Simulation summary

Compound & Symmetry & Case & Functional & Remark & Result \\
\hline
Pd$_{3}$Se$_{4}$ & C2/m, no. 12 & - & DFT (r2SCAN) & - & density of states within about 0.2 eV of the Fermi level 0.439 states/eV per atom \\
Rh$_{6}$Al$_{2}$B & Fm-3m, no. 225 & - & hybrid DFT (HSE06) & - & density of states within about 0.2 eV of the Fermi level 0.461 states/eV per atom \\
(010)-oriented Pd$_{4}$Au$_{3}$ surface & Immm, no. 71 & 9.9 Å thick layer & r2SCAN+D3(BJ)-ATM & - & density of states within about 0.2 eV of the Fermi level 1.087 states/eV per atom \\
YCoAl2 & - & (001) film, about 14 Å thick, with Ge for the outermost Al & DFT (PBEsol) & - & density of states within about 0.2 eV of the Fermi level 0.717 states/eV per atom \\
(10-10)-oriented Rh$_{3}$Sn surface & P6$_{3}$/mmc, no. 194 & 4.8 Å thick layer & DFT (r2SCAN) & - & density of states within about 0.2 eV of the Fermi level 1.122 states/eV per atom \\
(001)-oriented Sc$_{2}$CoSiGe surface & C2/m, no. 12 & 8.3 Å thick layer & GAM & - & density of states within about 0.2 eV of the Fermi level 0.765 states/eV per atom \\
NbMo$_{4}$ & - & slab model of the (010) surface, parent-cubic {110} orientation, thickness of about 9 Å, with replacement of the outermost molybdenum by tungsten & hybrid DFT (HSE06) & - & density of states within about 0.2 eV of the Fermi level 0.563 states/eV per atom \\
(010)-oriented Sc$_{5}$ZrP$_{6}$ surface & C2/m, no. 12 & 5.6 Å thick layer & r2SCAN+SOC & - & density of states within about 0.2 eV of the Fermi level 0.460 states/eV per atom \\
V$_{5}$Al$_{2}$ & C2/m, no. 12 & - & DFT (r2SCAN) & - & density of states within about 0.2 eV of the Fermi level 1.036 states/eV per atom \\
CaTcF$_{6}$ & Fm-3m, no. 225 & - & DFT (PBEsol) & - & density of states within about 0.2 eV of the Fermi level 1.880 states/eV per atom; shear modulus (Hill average) 23.60 GPa; Young's modulus (Hill average) 62.80 GPa; elastic constant C11 160.9 GPa; elastic constant C12 12.26 GPa; elastic constant C44 8.11 GPa \\
(11-20)-oriented YRhAl$_{4}$Ge$_{2}$ surface & R-3m, no. 166 & 10.2 Å thick layer & DFT (LDA) & doubtful & density of states within about 0.2 eV of the Fermi level 0.342 states/eV per atom \\
(100)-oriented Ca$_{2}$Ag$_{3}$In$_{2}$ surface & C2/m, no. 12 & 15.3 Å thick layer & rMS-RPBEl & - & density of states within about 0.2 eV of the Fermi level 0.559 states/eV per atom \\
(110)-oriented Ni$_{3}$InAl$_{2}$ surface & P4/mmm, no. 123 & 8.3 Å thick layer & DFT (LDA) & - & density of states within about 0.2 eV of the Fermi level 0.492 states/eV per atom \\
BaAuZnGa$_{2}$ & I-4m2, no. 119 & - & DFT (PBEsol) & - & density of states within about 0.2 eV of the Fermi level 0.610 states/eV per atom \\
AgCu2Al & Pmmn & - & DFT (r2SCAN) & - & density of states within about 0.2 eV of the Fermi level 0.316 states/eV per atom \\
BaCu$_{2}$Al & - & slab model of the (10-10) surface, thickness ≈ 7 Å, indices referred to the ordered cell & HSE12s & - & density of states within about 0.2 eV of the Fermi level 0.495 states/eV per atom \\